Calculated properties

Ge2 Hf1 Nb2 Zr1 in I4mm, No. 107 by r2SCAN+SOC → mean density of states in a window of roughly ±0.2 eV centred on E$_F$ 0.456 states/eV per atom
Ag2 In1 Mg1 in Fm-3m, No. 225 by AM05 → mean density of states in a window of roughly ±0.2 eV centred on E$_F$ 0.205 states/eV per atom, mean Fermi velocity ⟨v$_F$⟩ 14.20 10⁵ m/s
As5P3 in P3m1, +1% uniaxial strain along [11-20] by HSE06+D3(BJ) → mean density of states in a window of roughly ±0.2 eV centred on E$_F$ 0.124 states/eV per atom, E$_{strained}$ − E$_{unstrained}$ 0.933 meV/atom, axial stress under uniaxial loading (tensile positive) 1.421 GPa
Hf1 Se2 Te2 Ti1 in Pm, No. 6 by HSE06+D3(BJ) → mean density of states in a window of roughly ±0.2 eV centred on E$_F$ 0.191 states/eV per atom
Al1 Ge1 Ni1 in F-43m, No. 216, external pressure of 8 GPa by r2SCAN → mean density of states in a window of roughly ±0.2 eV centred on E$_F$ 0.315 states/eV per atom, mean Fermi velocity ⟨v$_F$⟩ 9.441 10⁵ m/s
platinum in Cmcm, No. 63 by r2SCAN → mean density of states in a window of roughly ±0.2 eV centred on E$_F$ 1.534 states/eV per atom, mean Fermi velocity ⟨v$_F$⟩ 4.461 10⁵ m/s, structural energy difference ΔE relative to the fcc phase 58.88 meV/atom
Hf1 N2 Ta1 Ti2 in Pm, No. 6 by r2SCAN → mean density of states in a window of roughly ±0.2 eV centred on E$_F$ 0.432 states/eV per atom, ħω_p (directional average) 3.251 eV, direction-averaged ρλ 17.54 10⁻¹⁶ Ω m²
Pd1 Y1 in Cmcm, No. 63 by HSE06 → mean density of states in a window of roughly ±0.2 eV centred on E$_F$ 0.546 states/eV per atom, mean Fermi velocity ⟨v$_F$⟩ 5.572 10⁵ m/s
Rh1 Y2 in Fm-3m, No. 225 by r2SCAN (remark: doubtful: this method may have relaxed the cell to another structure than the given one) → mean density of states in a window of roughly ±0.2 eV centred on E$_F$ 0.834 states/eV per atom, mean Fermi velocity ⟨v$_F$⟩ 4.230 10⁵ m/s
Ta3 W1 in P4/mmm, No. 123 by LDA → mean density of states in a window of roughly ±0.2 eV centred on E$_F$ 1.024 states/eV per atom, mean Fermi velocity ⟨v$_F$⟩ 6.011 10⁵ m/s
N2 Ta1 Zn1 in P4/mmm, No. 123, same cell size and shape as MgTaN$_2$ by AM05+SOC → mean density of states in a window of roughly ±0.2 eV centred on E$_F$ 0.200 states/eV per atom, mean Fermi velocity ⟨v$_F$⟩ 8.180 10⁵ m/s
Lu1 N2 Ta1 in P6$_3$/mmc, No. 194 by r2SCAN → mean density of states in a window of roughly ±0.2 eV centred on E$_F$ 0.012 states/eV per atom
As1 Ca2 Cu2 N1 in P-6m2, No. 187 by r2SCAN → mean density of states in a window of roughly ±0.2 eV centred on E$_F$ 0.086 states/eV per atom
Sr2SnAgN in P4/mmm by HSE06 → mean density of states in a window of roughly ±0.2 eV centred on E$_F$ 0.496 states/eV per atom, isotropic shear modulus μ (Hill approximation) 29.93 GPa, Young's modulus E in the Hill approximation 74.80 GPa, elastic stiffness c11 95.95 GPa, elastic stiffness c12 12.54 GPa, elastic stiffness c13 31.48 GPa
Mn2 P2 Sr1 in P-3m1, No. 164, same cell size and shape as CaMn$_2$P$_2$ by r2SCAN → mean density of states in a window of roughly ±0.2 eV centred on E$_F$ 0.602 states/eV per atom, DOS spin polarization near E$_F$ -21.76 %, largest local magnetic moment (spin contribution) 2.837 Bohr magnetons
AlP3 in R-3m by HSEsol → mean density of states in a window of roughly ±0.2 eV centred on E$_F$ 0.028 states/eV per atom